DFT results

1. HfSn2S4Se2, sheet: HSE06@PBE (remark: doubtful) ionisation energy 6.88 eV
2. thallium monobromide (TlBr), sheet: DFT (LDA) ionisation energy 5.43 eV
3. ordered BaSn₀.₅Ge₀.₅S₂, sheet: DFT-PBE (remark: doubtful) ionisation energy 2.76 eV
4. vanadium(IV) sulfide (VS₂), sheet, fixed NbS₂ cell: DFT-PBE ionisation energy 5.92 eV
5. diarsenic triselenide (As₂Se₃), sheet, +2.4% uniaxial strain along the shortest lattice vector, other dimensions fixed: WC ionisation energy 5.28 eV
6. ordered W₀.₅Mo₀.₅S₂, sheet, under an in-plane biaxial strain of +1%: DFT-r2SCAN ionisation energy 5.95 eV
7. NiO2, sheet, +1.5% biaxial strain in its plane: DFT-HSE06 (remark: doubtful: the step to a band edge, which was taken from another method's bands, may not hold here) ionisation energy 9.65 eV
8. mercury dibromide (HgBr₂), sheet: DFT-PBEsol ionisation energy 6.92 eV